Calculated properties

the aqueous cleavage of the Ge-Ge bond of Ge(GeH3)(SiH3)(OH)-GeH3 (a cluster model of SiGe) by F⁻, 3 further explicit waters, etchant at 1 mol/L, direct path with no adduct by PBE0-D3(BJ)/SMD//B3LYP-D4 (remark: this method missed its lab check) => free energy of the pre-reaction complex with respect to the isolated reactants at 25 °C 24.3 kJ/mol, ΔG(separated reactants → intermediate) at 25 °C, with the bond cleaved and a new substituent on the central atom 118.8 kJ/mol, Gibbs energy ΔG of transition state 2 (transfer of hydrogen) relative to the infinitely separated reactants at 25 °C 131.5 kJ/mol, Gibbs energy ΔG of the post-reactive complex relative to the reactants at infinite separation (25 °C) 68.1 kJ/mol
a-Si3N4 with an areal density of 4.3 per nm² for NH2 and 4.3 per nm² for NH, reaction Mo(CO)6 → Mo(CO)5* + CO at a full inhibitor layer of 2,2,6,6-tetramethyl-3,5-heptanedione (enol) (bound by Hthd + NH2* → C11H19O2* + NH3; 1.7 per nm²), less one molecule per cell,, 1.16 nm² cell by r2SCAN+rVV10 (remark: not checked against measurements; its edge-sharing tetrahedra may be unusually reactive; one patch of a glass that a learned potential made; the reference layer relaxed to a lower form; the slab has a lower form) => transition-state energy referenced to the reactants at infinite separation 0.57 eV, activation barrier from the adsorbed state 1.23 eV, inhibitor-induced shift in transition-state energy (inhibited minus uninhibited surface, each at its best site) 0.03 eV, reaction energy to the adsorbed products, relative to the separated reactants 0.25 eV, reaction energy between isolated reactants and isolated products 0.37 eV
a-SiO2 (4.1 OH/nm²), reaction Mo(cht)(CO)3 → Mo(cht)(CO)2* + CO (Mo(cht)(CO)3 = tricarbonyl(cycloheptatriene)molybdenum) at a full inhibitor layer of acetic acid (bound by AcOH + OH* → C2H3O2* + H2O; 3.4 per nm²), less one molecule per cell,, 1.45 nm² cell by r2SCAN+rVV10 (remark: not checked against measurements; from a constrained structure, not a true saddle; one patch of a glass that a learned potential made; the slab has a lower form) => transition-state energy referenced to the reactants at infinite separation 1.40 eV, activation barrier from the adsorbed state 2.19 eV, inhibitor-induced shift in transition-state energy (inhibited minus uninhibited surface, each at its best site) 0.73 eV
amorphous 2:1:1 indium-gallium-zinc oxide, O atom (bonded to 2 In and 1 Ga; to 2 In, 1 Ga and 1 Zn without the defect; 1.73 Å from the defect) at interstitial H (charge +1; as a hydroxyl; nearest metals Zn at 2.5 Å, Ga at 2.5 Å, In at 2.6 Å, Ga at 2.7 Å and In at 2.8 Å) by r²SCAN (remark: not checked against measurements; a learned potential made the glass; without the cell's charged background, about 0.2 eV higher per unit of positive charge; with the core hole its sign may differ) => initial-state ΔBE(O 1s) vs. the O mean in the defect-free film -0.07 eV, initial-state O 1s core-level shift (CLS) from the same atom's binding energy in the pristine structure -0.27 eV
otherwise hydrogen-terminated Si(001) 2x1 surface, reaction Si3H8(g) → Si2H5* + SiH3* (dissociative adsorption; Si2H5 goes to the Si atom and SiH3 to the Ge atom) at neighbouring atoms of two dimers in one row (bare Si and bare Ge), 2.36 nm² cell by HSE06-D3(BJ)//r2SCAN+rVV10 (remark: r2SCAN+rVV10 missed its lab check on barriers; a lower path may exist) => activation energy from the adsorbed state 0.37 eV, apparent barrier referenced to separated reactants -0.52 eV, barrier for the reverse reaction 2.31 eV, overall energy barrier (largest rise from any state to a later one) 0.37 eV
MeOH adsorbed on bare Pd(111), coverage 0.95 per nm², intact by r2SCAN+rVV10 => total Bader charge summed over the adsorbate atoms, net of nuclear charge 0.05 e, change in work function on adsorption (ΔΦ) -0.68 eV
protonolysis reaction MoO2F2(g) + HCOOH(g) → MoO2(HCOO)F(g) + HF(g) by collision-limit rate theory on r2SCAN-D4//ωB97X-D3(BJ) (remark: the same calculation in ωB97M-V missed its lab check on rates; no saddle was found, and the real rate may be far lower; a second search found a slower path, over a saddle) => common logarithm of an upper bound on the second-order rate coefficient in cm³ molecule⁻¹ s⁻¹ at 100 °C in the infinite-pressure limit -13.3, common logarithm of an upper bound on the second-order rate coefficient in cm³ molecule⁻¹ s⁻¹ at 200 °C in the infinite-pressure limit -12.7, common logarithm of an upper bound on the second-order rate coefficient in cm³ molecule⁻¹ s⁻¹ at 300 °C in the infinite-pressure limit -12.3, common logarithm of an upper bound on the second-order rate coefficient in cm³ molecule⁻¹ s⁻¹ at 400 °C in the infinite-pressure limit -12.0
O vacancy near the interface between monoclinic HfO2(001) and amorphous SiO2, HfO2 on top, 2.5 Å into the monoclinic HfO2 from interface 1, total charge +2, reaction: H in the O vacancy + H on a nearby anion → the vacancy + H2 by HISS (remark: one path at one site in one model; not checked against measurements) => ΔE‡ (forward) 1.27 eV, reverse energy barrier 0.74 eV, ΔE = E_final − E_initial 0.53 eV
C vacancy near the interface of SiO2 on 4H-SiC(11-20), 0.8 Å into the 4H-SiC from interface 2, at a site bonded to 1 O + 3 Si, Fermi level at the VBM of 4H-SiC, against graphite by r²SCAN (remark: one site in one model; the defect moves or rebonds away from this site; includes a wider rearrangement of the stack; not checked against measurements) => formation energy (q = 0) 0.00 eV
amorphous 2:3:1 indium-gallium-zinc oxide, O atom (bonded to 1 In and 2 Ga; 2.53 Å from the defect) at interstitial H (charge -1; as a hydroxyl; nearest metals Ga at 2.5 Å, Ga at 2.6 Å, Ga at 2.6 Å, In at 2.9 Å and In at 2.9 Å) by LAK on r2SCAN geometries (remark: such values missed their lab check; a learned potential made the glass; it may ionize in a larger cell; metals trap two of the electrons, and in HSE06 such forms are almost never as stable as charge +1) => NQCC C_Q for ¹⁷O 4.50 MHz
porous organosilica glass (SiCOH) with Me/Si = 2/3 (simulation cell: Si27C18O45H54), reaction Si-CH3 + H2 → Si-H + CH4 of one molecule with one Si-CH3 bond, at one 1.84 Å bond picked as typical, with the attacked Si bonded to 3 O and 1 C, and the leaving C to 3 H and 1 Si at angles of 111°, 111° and 112° to the bond, with the molecule beside it, before it reacts by r2SCAN+rVV10 (remark: the glass is a bond-switching model) => distance between the attacked Si and the leaving C 1.84 Å, separation between the Si under attack and the incoming molecule's attacking H 5.47 Å, d(H_attacking–H_transferred) 0.74 Å, C(leaving)–H(transferred) distance 4.26 Å
gas-phase reaction Bi(NEtMe)3 → Bi(NEtMe)2 + NEtMe by PBE0-D3(BJ) (remark: not checked against measurements) => reaction enthalpy for bond cleavage at 298 K 179.1 kJ/mol, molar reaction entropy Δ_rS_m at 298 K and 1 bar 208 J/(mol K)
B-substituted wurtzite Al0.67Sc0.33N (8.33% cation-site substitution), (0001) film at +1% biaxial strain, one quasi-random Al28Sc16B4N48 cell, single domain by r²SCAN (remark: not checked against measurements) => e33 piezoelectric coefficient 2.42 C/m², e31 piezoelectric coefficient -0.72 C/m², e15 piezoelectric coefficient -0.18 C/m², effective piezoelectric stress coefficient e31,f of a clamped film -2.33 C/m²
the gas-phase dissociative electron attachment e⁻ + SO2F → SOF + O⁻ by PBE0-D3(BJ)//ωB97X-D3(BJ) (remark: not checked against measurements) => minimum energy thermochemically required for the reaction at 0 K 2.31 eV
amorphous-phase InGaZnO4, O atom (bonded to 3 In and 1 Ga; 3.26 Å from the defect) at an O vacancy holding one H (charge +1; as H on metal; the missing O was bonded to 1 In, 2 Ga and 1 Zn; nearest metals Ga at 1.9 Å, Zn at 2.1 Å, In at 2.3 Å, Ga at 2.5 Å and Ga at 2.9 Å) by r²SCAN (remark: such values missed their lab check; a learned potential made the glass) => NQCC C_Q for ¹⁷O 2.31 MHz, electric-field-gradient (EFG) asymmetry η 0.82
4H-SiC, boron-carbon pair (B_Si–C_i), 4H polytype, charge -1, on the Si site with 4 C at 1.88 to 1.89 Å, atom: C with 1 B at 1.57 Å and 3 Si at 1.83 to 1.93 Å, 1.6 Å from the defect by r2SCAN ΔSCF (remark: such values missed their lab check) => C 1s XPS chemical shift vs. the equivalent site in the defect-free crystal -0.75 eV, C 1s core-level shift with respect to the site-averaged pristine bulk value -0.72 eV, initial-state component of the carbon 1s XPS chemical shift, referenced to the same crystallographic site in the defect-free host -0.77 eV, core-hole screening component of the carbon 1s XPS chemical shift vs. the same crystallographic site in the defect-free crystal 0.02 eV
Si(100)-p(2×2) + 10.2 F/nm², adsorbed on the bare buckled-dimer surface, 1.18 nm² cell by r2SCAN+rVV10 (remark: a rebuilt layer, which a real surface needn't reach; from a provisional projection) => mean ICOHP for F-Si pairs where the added F binds to 1 Si -8.37 eV, mean ICOBI per F–Si bond, added F with 1 Si neighbors 0.68
tetragonal perovskite BaTiO3, cobalt replacing titanium (Co_Ti) by HSE06 (remark: the perfect host is probably unstable at 0 K; this method missed its lab check on levels) => zero-phonon line (ZPL) for electron capture at q = -1 2.12 eV, Franck-Condon shift d_FC for capture of an electron by a center of charge -1 1.30 eV, mean phonon energy of the q → q − 1 electron-capture transition with q = -1 72 meV, lower-bound estimate of the Huang–Rhys parameter S for electron trapping in charge state -1 18.1, classical nonradiative multiphonon (NMP) barrier for electron capture in charge state -1 0.13 eV, luminescence peak if a centre of charge -1 captures an electron radiatively 0.82 eV
amorphous In-Ga-Zn oxide (In:Ga:Zn = 1:1:2), Ga atom (bonded to 5 O at 1.86 to 2.00 Å), defect-free, quenched sample 3 by r²SCAN (remark: such values missed their lab check; a learned potential made the glass; the sign means little, as η is near 1) => ⁷¹Ga NMR quadrupolar coupling parameter C_Q -17.7 MHz, electric-field-gradient (EFG) asymmetry η 0.97
cubic GaAs, silicon-hydrogen pair (Si_Ga–H_i), charge 0, C3v symmetry, local vibrational mode: the 2nd highest of 3, a bend or wag of H across its bond to Si, 2-fold degenerate by HSE06 at r2SCAN's lattice => harmonic frequency calculated in the 64-atom host supercell with one k-point 894 cm^-1
the reaction Mo((CH3)3CN)* → Mo* + (CH3)3CN* on Si-terminated Mo3Si(110) by harmonic transition-state theory on rev-vdW-DF2 (remark: this method missed its lab check on barriers) => log10 of the forward rate constant in s⁻¹ at 200 °C 1.2, log10 of the forward rate constant in s⁻¹ at 300 °C 3.2, log10 of the forward rate constant in s⁻¹ at 400 °C 4.6, log10 of the reverse rate constant in s⁻¹ at 300 °C, per site at unit coverages 6.8
bare W(110) substrate, ordered monolayer of the amine C6H7N (R-NH2 → RNH2*, R = phenyl) by r2SCAN+rVV10 on rev-vdW-DF2 geometries (remark: this kind of calculation missed its lab check) => surface density that minimises the energy per adsorbed molecule (3.54, 4.04 and 4.72 compared) 4.04 molecules/nm²
the reaction SiCl2SiCl3* → SiCl3* + SiCl2* on Co/Si-terminated CoSi(100) by rev-vdW-DF2 (remark: this method missed its lab check; an adsorbate has partly split; the saddle has no imaginary mode on a rigid slab; the barrier may be far too high, as the path may not begin at the reactant's lowest pose) => activation energy from the adsorbed reactant 0.43 eV
Si36F8O68 model of FSG (SiOF) containing 7 atom % F, reaction Si-F + NH3 → Si-NH2 + HF of one molecule with one Si-F bond, at one 1.58 Å bond picked as typical, with the attacked Si bonded to F at 1.58, O at 1.61, O at 1.61 and O at 1.61 Å, and the leaving F to 1 Si by r2SCAN on r2SCAN+rVV10 geometries (remark: not checked against measurements; the glass is a bond-switching model) => initial-state energy (molecule next to the bond) referenced to the free gas and the bare glass -0.34 eV